DFT results

| compound | case | theory | wavenumber below which modes carry 50% of the heat in a polycrystal with 100 nm grains [1/cm] | wavenumber below which modes carry 90% of the heat in a polycrystal with 100 nm grains [1/cm] |
|---|---|---|---|---|
| ternesite (Ca5Si2O8(SO4)) | 300 K | r2SCAN meta-GGA | 81 | 349 |